Calculated properties

scandium aluminate, thin film exposing the (010) face, about 8 Å thick, orientation given in the ordered crystal's axes, with indium in place of the outermost scandium by DFT-LDA -> VBM depth below vacuum 5.93 eV
NaSrAs(110) [F-43m, #216], film 10.1 angstroms in thickness by HSE06 hybrid DFT -> VBM depth below vacuum 3.89 eV